DFT results

We ran ωB97M-V//ωB97X-D3(BJ) on gaseous Pt(CO)2(PMe3) (name: dicarbonyl(trimethylphosphine)platinum) and found that its portion of the vertically ionised orbital falling outside the shells occupied in the free atoms is 4 % and its root-mean-square radius of the orbital emptied on vertical ionisation is 2.1 Å.